Calculated properties

- Ge<sub>5</sub>Si<sub>9</sub> (R3m): GGA-PBE elastic stiffness constant C<sub>13</sub> 31.78 GPa, elastic stiffness constant C<sub>33</sub> 170.0 GPa, elastic stiffness constant C<sub>44</sub> 51.80 GPa, Poisson's ratio ν<sub>H</sub> in the Hill approximation 0.205, Vickers hardness predicted by an empirical model 8.682 GPa, speed of sound (longitudinal, polycrystalline) 6.757 km s⁻¹
- Sr2PbTiO6 (P4/mmm): AM05 elastic stiffness constant C<sub>13</sub> 76.58 GPa, elastic stiffness constant C<sub>33</sub> 296.3 GPa, elastic stiffness constant C<sub>44</sub> 65.83 GPa, Poisson's ratio ν<sub>H</sub> in the Hill approximation 0.268, speed of sound (longitudinal, polycrystalline) 6.344 km s⁻¹, shear sound speed (polycrystalline) 3.571 km s⁻¹